gas-phase reaction of IrCl3 with H2O giving the oxidative-addition product IrH(OH)Cl3 by ωB97X-D3(BJ) → r_O–H (broken bond, product geometry) 2.52 angstrom, BO_Mayer(O–H) of the broken bond in the product 0.02, d(Ir–O) of the new bond in the product 1.88 angstrom, Mayer bond order of the new Ir-O bond in the product 1.08, d(Ir–H) of the new bond in the product 1.53 angstrom, Mayer bond order of the new Ir-H bond in the product 0.93
reactant complex of the gas-phase oxidative addition Ir(hfac)(CO) + CH3OH → IrH(CH3O)(hfac)(CO), singlet; hfac: hexafluoroacetylacetonate by ωB97X-D3(BJ) → scissile O–H bond distance 0.97 angstrom, Mayer bond order of the O–H bond broken in the reaction 0.93, Ir–O separation for the bond created by the reaction 2.10 angstrom, Mayer bond order for the iridium–oxygen bond established in the course of the reaction 0.42, Ir–H separation for the bond created by the reaction 2.51 angstrom, Mayer bond order for the iridium–hydrogen bond established in the course of the reaction 0.00